compound; system; functional; remark; result
Si monovacancy near the interface between HfSiO4 and Si(001); 4.6 Å into the Si from interface 1, the upper (001) face of Si against HfSiO4, at a site bonded to 4 Si; r2SCAN meta-GGA; "one site in one model; one charge is only metastable; a nearby site is lower; a lower state of another sort isn't counted; not converged with the cell's size; the same calculation in HSE06 missed its lab check"; "transition level above valence band of Si (+2/+1) -0.28 eV; transition level above valence band of Si (+1/0) -0.05 eV; transition level above valence band of Si (-1/-2) 0.82 eV"
vacancy on the Si site near the interface of the Hf0.5Zr0.5O2/SiO2 layers on Si(001); 7.2 Å into the Si from interface 1, the upper (001) face of Si against SiO2, at a site bonded to 4 Si; TASK; "one site in one model; the defect moves or rebonds away from this site; the same calculation in HSE06 missed its lab check"; transition level above valence band of Si (-1/-2) 0.84 eV
boron substituting for silicon with added hydrogen close to the interface between HfO2 and Si(001); 3.1 Å into the Si from interface 1, the upper (001) face of Si against HfO2; HSE06 hybrid DFT; "one site in one model; one charge is only metastable; the passivant doesn't stay bonded at the defect; this method missed its lab check"; transition level above valence band of Si (-1/-2) 1.50 eV
threefold-coordinated As bonded to two N and one O, in place of a Si dangling bond, near the Si4O5N2/Si(001) interface; 4.1 Å into the amorphous Si4O5N2 from interface 1; HSE06 hybrid DFT; "one site in one model; one charge is only metastable; this method missed its lab check"; transition level above valence band of Si (0/-1) 1.23 eV
O vacancy near the interface of ZrO2/SiO2 on the (001) surface of Si; 0.8 Å into the amorphous SiO2 from interface 3, the second interface of SiO2 with ZrO2, at a site bonded to 1 Si + 2 Zr; r2SCAN meta-GGA; "one site in one model; a metastable level in HSE06; not converged with the cell's size; the same calculation in HSE06 missed its lab check"; transition level above valence band of Si (+2/+1) 0.10 eV
a Si vacancy near the interface of SiO2 on Si(001) (model 3); 7.6 Å into the Si from interface 1, at a site bonded to 4 Si; HISS; "one site in one model; one charge is only metastable; the same calculation in HSE06 missed its lab check"; transition level above valence band of Si (+2/+1) -0.14 eV
N≡Si3 in place of •Si≡Si3 near the (001) Si/Si2N2O interface; 1.0 Å into the Si from interface 2; HSE06 hybrid DFT; "one site in one model; one charge is only metastable; this method missed its lab check"; "transition level above valence band of Si (0/-1) 1.23 eV; transition level above valence band of Si (-1/-2) 1.48 eV"
phosphorus substituting for silicon with added hydrogen close to the interface between Si3N4 and Si(001); 9.3 Å into the Si from interface 1; HSE06 hybrid DFT; "one site in one model; the passivant doesn't stay bonded at the defect; this method missed its lab check"; transition level above valence band of Si (+2/+1) 0.26 eV
Si monovacancy near the interface between Al2O3 and Si(001); 4.6 Å into the Si from interface 2, the lower (001) face of Si against Al2O3, at a site bonded to 4 Si; HISS; "one site in one model; the same calculation in HSE06 missed its lab check"; transition level above valence band of Si (+1/0) 0.30 eV